Calculated properties

tetragonal Ir2V (I41/amd) / LDA / net magnetic moment μ 0.0 μB per atom
MnTiVSe4 (P1), Hf substituting for Ti, 1 in 4 / r²SCAN / total spin magnetic moment of the cell 0.001 μ_B / maximum local spin moment 4.360 μ_B